Computed values

Compound	Symmetry	Case	Functional	Remark	¹³C isotropic hyperfine parameter a_iso [MHz]	¹³C anisotropic hyperfine parameter b (A∥ = a + 2b) [MHz]	Voronoi atomic spin population ρ [electrons]
3C-silicon carbide	F-43m, #216	defect pair of a N dopant on a C site and a Si vacancy defect, 3C polytype, charge 0, spin 3/2, about C3v symmetry, nucleus: C with 3 Si at 1.84 Å, with the most spin, mean of 3 alike	DD-PBE0 on HSE06 geometries	a state with opposed spins is lower; not HSE06's ground state	33.2	21.1	0.745